{"compound": "Tl", "space_group": "Im-3m", "system": "r²SCAN geometry", "method": "r2SCAN", "remark": "the lattice has imaginary phonons at 295 K in one or more functionals", "average Fermi velocity [×10⁵ m/s]": 13.8}